formula; system; functional; remark; thermochemical threshold energy at 0 K [eV]
the gas-phase dissociative electron attachment e⁻ + Zr(OH)2 → Zr(OH)⁻ + OH; -; CCSD(T)//ωB97X-D3(BJ); "not checked against measurements; a ground state's spin is unsure"; 4.89
the gas-phase dissociative electron attachment e⁻ + EtNH2 → CH3CHNH2 + H⁻; parent molecule: ethylamine; PBE0-D3(BJ)//ωB97X-D3(BJ); not checked against measurements; 3.10
the gas-phase dissociative ionization e⁻ + Hdmap → dmap + H⁺ + 2 e⁻; parent molecule: 1-dimethylamino-2-propanol, dmap: 1-dimethylamino-2-propoxyl radical; ωB97M-V//ωB97X-D3(BJ); -; 17.89
the gas-phase dissociative ionization e⁻ + InF3 → InF2⁺ + F + 2 e⁻; -; CCSD(T)//ωB97X-D3(BJ); not checked against measurements; 13.44